DFT results

Tungsten substituting for silicon (W_Si) in zircon-type HfSiO4 was studied in r2SCAN, where its r_min(W–O), charge state q = +2 equals 1.76 angstrom, its tungsten displacement from the lattice site in the +2 charge state equals 0.00 angstrom, its r_min(W–O), charge state q = +1 equals 1.81 angstrom, its tungsten displacement from the lattice site in the +1 charge state equals 0.00 angstrom, its r_min(W–O), charge state q = 0 equals 1.85 angstrom and its tungsten displacement from the lattice site in the 0 charge state equals 0.04 angstrom. Within HSE06, tungsten substituting for zirconium (W_Zr) in ordered Hf0.5Zr0.5O2 (Cmmm) (remark: this charge state isn't settled) is found to have a r_min(W–O), charge state q = -4 of 2.04 angstrom and a tungsten displacement from the lattice site in the -4 charge state of 0.27 angstrom. An interstitial tungsten atom (W_i) in normal spinel MgAl2O4 was studied in r2SCAN, where its r_min(W–O), charge state q = +4 equals 1.95 angstrom, its r_min(W–O), charge state q = +3 equals 2.06 angstrom, its r_min(W–O), charge state q = +2 equals 2.12 angstrom, its r_min(W–O), charge state q = +1 equals 1.85 angstrom, its r_min(W–O), charge state q = 0 equals 1.83 angstrom and its r_min(W–O), charge state q = -1 equals 1.90 angstrom.